Calculated properties

[DFT (PBE)] zirconium oxide ZrO2 [C2/m, #12]: average first-shell bond length around the Zr site = 2.105 Å
[DFT (PBEsol)] Zr2SiGe3N8 [Cm, #8]: average first-shell bond length around the Zr site = 2.107 Å
[r2SCAN+D3(BJ)] Zr2P3I3 [Pm, #6]: average first-shell bond length around the Zr site = 2.563 Å
[DFT (PBEsol)] barium zirconium oxide BaZr2O5 [C2/m, #12]: average first-shell bond length around the Zr site = 2.105 Å
[DFT (PBEsol)] Zr4BNS2 [P-3m1, #164] (remark: doubtful: the result may have an error that comes from the set-up or the analysis): average first-shell bond length around the Zr site = 2.438 Å